Computed values

Calculations on Y6BiSb2Te3 [C2/m] with r2SCAN+rVV10 yield a reflectivity at 450 nm of 34 %, a reflectivity at 550 nm of 30 %, a reflectivity at 633 nm of 26 % and a reflectivity at 650 nm of 25 %. Calculations on CaLa3Al8 [R3m] with r2SCAN meta-GGA yield a reflectivity at 450 nm of 60 %, a reflectivity at 550 nm of 63 %, a reflectivity at 633 nm of 61 % and a reflectivity at 650 nm of 62 %. With r2SCAN meta-GGA, we obtain for ScAu4Zn6 [P-6m2] a reflectivity at 450 nm of 70 %, a reflectivity at 550 nm of 72 %, a reflectivity at 633 nm of 74 % and a reflectivity at 650 nm of 74 %. Calculations on Pd4Cu2Au5 [C2/m] with r2SCAN meta-GGA yield a reflectivity at 450 nm of 53 %, a reflectivity at 550 nm of 58 %, a reflectivity at 633 nm of 61 % and a reflectivity at 650 nm of 62 %.